| Formula | System | Method | Remark | Result |
|---|---|---|---|---|
| N_O defect in amorphous InGaZnO4 | EF at CBM, vs. ½N2 and ½O2, original O-site coordination: 1 Ga (1.83 Å) + 3 In (2.11, 2.18, 2.27 Å) | HSE06 (relaxed in HSE06) | a learned potential made the glass; not checked against measurements, and a related check on crystals missed; one site in one model | defect formation energy E^f[X^q] for q = +1 5.69 eV; defect formation energy E^f[X^q] for q = 0 5.08 eV; defect formation energy E^f[X^q] for q = -1 3.82 eV |
| a-Al2O3 slab with 7.2 surface OH per nm² | reaction O-H* + MoOF4 → O-MoOF3* + HF, 1.11 nm² of surface per supercell | ωB97M-V//r2SCAN+rVV10 | not checked against measurements; one patch of a glass that a learned potential made; other bonds change too; the slab has a lower form | adsorbed-product state energy with respect to the isolated reactants -1.65 eV; ΔE, separated reactants → separated products -1.19 eV; energy required to desorb the gaseous product 0.46 eV |